ωB97X-D3(BJ) run on the gas-phase abstraction Ti(N(CH3)2)2Cl2 + H → Ti(N(CH3)2)2Cl + HCl finished: Ti-Cl distance (reacting bond in the first reactant) = 2.23 Å, Ti-Cl Mayer bond order (reacting bond in the first reactant) = 1.03, Hirshfeld charge on the Ti in the first reactant = 0.45 e
r2SCAN+rVV10 run on amorphous-phase SiO₂, θ(F) = 4.1 nm⁻², ligand transfer F* + In(CH3)3 → CH3* + InF(CH3)2, which hands CH3 to a top Si atom (originally bonded to 3 O and 1 F), 1.45 nm² cell (remark: one patch of a glass that a learned potential made; the surface is metastable, as it has a lower form) finished: Bader charge of the reacting Si atom at the transition state = 3.31 e, Bader charge of the reacting F atom at the transition state = -0.88 e, Bader charge of the reacting In atom at the transition state = 1.34 e, Bader charge of the reacting C atom at the transition state = -0.59 e
rev-vdW-DF2 on r2SCAN+rVV10 geometries run on InGaZnO₄ with an amorphous structure, reaction Ga-O + H2O → Ga-OH + H-O of one molecule with one Ga-O bond, at one 1.84 Å bond picked as typical, with the attacked Ga bonded to 4 O, and the leaving O to 2 Ga and 1 Zn at angles of 115° and 122° to the bond (remark: the same calculation in r2SCAN+rVV10 missed its lab check on reaction energies; a learned potential made the glass; other bonds change too; the search is unsure in glasses with a metal; the attacked bond doesn't fully break) finished: reaction energy (from the free gas and the empty glass, negative if favourable) = 1.14 eV
HSE06-D3(BJ)//r2SCAN+rVV10 run on fluorinated monoclinic ZrO2(-111), with 18.0 F per nm², reaction ZrBr4* → Zr vacancy + ZrBr4(g) at a top Zr atom (originally bonded to 6 F; already out on the surface, 6.4 Å from its lattice site), in a rebuilt form of the surface, 1.33 nm² cell (remark: not checked against measurements; a state may be metastable; the surface has many rebuilt forms, and lower ones may exist; the surface is metastable, as it has a lower form) finished: desorption energy of the etch product = 2.39 eV